Simulation summary

Compound  Space group  Functional  C$_{44}$ [GPa]  Poisson's ratio (Hill)  Polycrystalline longitudinal sound velocity [km s⁻¹]  Polycrystalline shear wave velocity [km s⁻¹]  Debye temperature (elastic) [K]
PtRhCo$_{2}$  R$\bar{3}$m, no. 166  MACE-MPA-0 (machine-learned potential)  99.91  0.288  5.404  2.947  412.4